4H-SiC, interstitial Ti, 4H polytype, charge +2, spin 1, about C3v symmetry, nucleus: C with 4 Si at 1.78 to 1.90 Å, 3.99 Å from the atom with the most spin, mean of 3 alike
functional: r2SCAN on HSE06 geometries
remark: in a test radical the isotropic part was over 25% off the all-electron value
¹³C isotropic hyperfine parameter a$_{iso}$: 5.44 MHz
b(¹³C) (where A∥ = a + 2b): 0.70 MHz